Computed values

Mg₂Pb₂SSe₃ (P4mm), under an applied pressure of 4.5 GPa by DFT (r2SCAN) (remark: doubtful) -> electron effective mass m* 0.31 mₑ
Al₁₂CoNi (P1̄), under uniaxial strain of +1.2% in the [001] direction by DFT (r2SCAN) -> unit-cell parameter a 5.316 Å, unit-cell edge length b 5.465 Å, unit cell dimension c 8.218 Å, ρ 3.471 g cm⁻³, avg. NN distance rNN 2.527 Å, min. Al–1NN distance 2.446 Å